First-principles data

Calculations on a Na_Si center in 3C-SiC with r²SCAN with HSE06 band edges (remark: a further charge may be stable; a charge may not be stable) yield a lowest stable charge state of -2 e.